{"compound": "Tl2BaBr4", "space_group": "Pmmn", "method": "HSE06 hybrid DFT", "theoretical min. direct gap [eV]": 3.24}
{"compound": "Cs2S2O3·H2O", "space_group": "C2/m, #12", "method": "HSE06 hybrid DFT", "theoretical min. direct gap [eV]": 5.66}